Simulation summary

Crystal, Symmetry, System, Theory, Remark, Result
CrPtSe₄, -, sheet, r²SCAN, doubtful: it includes the strain energy of another functional's geometry, energy of mixing from CrSe2 and PtSe2 as such sheets 32.21 meV/atom
GaInSe₂, "Cm, No. 8", "sheet, 2 layers", LDA, -, ionization potential 5.55 eV